Simulation summary

perovskite SrTiO3 with 1 La_Sr and 1 Na_Sr substitutions in 4 formula units, lowest-energy config. found, stress = 0, SG P1, pseudocubic a ≤ b ≤ c, single domain, 0 K, const. strain; r²SCAN+rVV10 with PBEsol's Born charges and ε∞ (remark: this method missed its lab check; functionals disagree on how polar it is; the soft mode is very sensitive to the pseudopotentials; the cell is polar, so this may be a frozen ferroelectric's response; its symmetry isn't settled; its force constants are noisier than usual; omits the quantum motion that keeps real SrTiO3 non-polar); induced polarisation along the b axis at 1 MV/cm (softer polarity) 20.29 μC/cm²; energy storage density at 1 MV/cm along b, in the softer direction 5.90 J/cm³